Computed values

According to SG4, rhombohedral La$_2$PtNi$_3$ intermetallic (#166) (lattice fixed to that of Ca$_2$PtNi$_3$) has a density of electronic states g(E) within roughly 0.2 eV on either side of the Fermi level of 0.566 states/eV per atom.
At the HSEsol level, orthorhombic Al$_2$OTe$_2$ (#44) shows a theoretical minimum vertical band gap of 3.243 eV and a reciprocal of the direction-averaged inverse hole effective mass of 1.227 m_e.